r²SCAN predicts that trigonal Ta$_{5}$Ru$_{7}$ [P$\bar{3}$m1] has an atomic volume of 15.7 Å³/atom.

HSE predicts that orthorhombic ordered Ba$_{0.5}$Ca$_{0.5}$MgPH [Imma] has an atomic volume of 19.8 Å³/atom.

MEAM (force field) gives alpha″-Fe$_{8}$N an atomic volume of 11.3 Å³/atom.

rev-vdW-DF2 predicts that Zr2SOH2Br2 [Pm] has an atomic volume of 17.1 Å³/atom.